Crystal; Symmetry; Case; Functional; Remark; Result; observed
BeZnS2 (beryllium zinc sulfide); P-4m2; -; LDA; -; mh* (harmonic average over directions) 0.424 m_0; -
In4NSbPAs; Cm; -; LDA; -; formation energy from the elements -0.07 eV/atom; -
YAu2Ge2; I4/mmm; on the lattice of YPd2Ge2; HSE06; -; electronic DOS in a window of about ±0.2 eV centered on the Fermi energy 0.188 states/eV per atom; -
Be2Zn4Se2Te3S; Cm; -; GGA-PBEsol; -; formation energy from the elements -0.54 eV/atom; -
Sn2W2S3Se5; Pm; -; r2SCAN+rVV10; -; B0 38 GPa; -
RbHgAuS2 (rubidium mercury gold sulfide); Cmme; -; WC; doubtful: it includes the strain energy of another functional's geometry; formation energy from the elements -0.50 eV/atom; -
Si2N2O; Cc; -; GGA-PBEsol; -; "mean electronic dielectric constant ε∞ 3.587; directionally averaged long-wavelength refractive index 1.894"; Si2N2O (sinoite, Cmc21): refractive index = 1.74 (at 589 nm, least principal value)
intermetallic Sc6CoIr3Sn2; I4mm; -; r²SCAN; -; B0 106 GPa; -